Calculated properties

At the r2SCAN+rVV10 level, the reaction Mo(C6H6)2 → C12H11Mo* + H* (by C-H scission) at a full inhibitor layer of acetic acid (bound by AcOH → C2H3O2* + ½ H2; 7.4 per nm²), less one molecule per cell, on bare W(110) (1.48 nm² cell) (remark: a spectator ligand has slipped on or left its metal) shows a transition-state C–H distance (reacting atoms) of 2.03 Å, a transition-state H–W distance (reacting atoms) of 1.88 Å and a transition-state C–W distance (reacting atoms) of 3.50 Å. According to r2SCAN+rVV10, the reaction HfCp(NMe2)3 → C11H22HfN3* + H* (by C-H scission; HfCp(NMe2)3 = (cyclopentadienyl)tris(dimethylamido)hafnium) at a full inhibitor layer of methanethiol (bound by MeSH → CH3S* + ½ H2; 6.1 per nm²) on bare Cu(111) (1.48 nm² cell) (remark: the inhibitors move aside, over an unknown barrier) has a transition-state C–H distance (reacting atoms) of 1.86 Å, a transition-state H–Cu distance (reacting atoms) of 1.98 Å and a transition-state C–Cu distance (reacting atoms) of 3.59 Å. According to r2SCAN+rVV10, the reaction Ru(EtCp)(dmpd) → C14H19Ru* + H* (by C-H scission; Ru(EtCp)(dmpd) = (2,4-dimethylpentadienyl)(ethylcyclopentadienyl)ruthenium) at a full inhibitor layer of butanal (bound by butanal → C4H7O* + ½ H2; 3.8 per nm²) on bare Ru(0001) (1.57 nm² cell) has a transition-state C–H distance (reacting atoms) of 1.84 Å, a transition-state H–Ru distance (reacting atoms) of 1.66 Å and a transition-state C–Ru distance (reacting atoms) of 2.45 Å. At the r2SCAN+rVV10 level, the reaction Ru(EtCp)2 → C14H17Ru* + H* (by C-H scission, on the surface's metal atoms; Ru(EtCp)2 = bis(ethylcyclopentadienyl)ruthenium) at a full inhibitor layer of 3-hexyne (bound by hexyne → C6H9* + ½ H2; 2.8 per nm²), less one molecule per cell, on bare TiN(100) surface (supercell area of 1.78 nm²) (remark: its electronic state is in doubt) shows a transition-state C–H distance (reacting atoms) of 1.68 Å, a transition-state H–Ti distance (reacting atoms) of 1.75 Å and a transition-state C–Ti distance (reacting atoms) of 2.20 Å. According to r2SCAN+rVV10, the reaction Mo(NMe2)4 → C8H23MoN4* + H* (by C-H scission; Mo(NMe2)4 = tetrakis(dimethylamido)molybdenum) at a full inhibitor layer of bis(dimethylamino)dimethylsilane (bound by SiMe2(NMe2)2 → SiC6H17N2* + ½ H2; 2.0 per nm²) on clean Mo(110) (supercell area of 1.54 nm²) (remark: the inhibitors move aside, over an unknown barrier) has a transition-state C–H distance (reacting atoms) of 1.82 Å, a transition-state H–Mo distance (reacting atoms) of 1.95 Å and a transition-state C–Mo distance (reacting atoms) of 3.44 Å.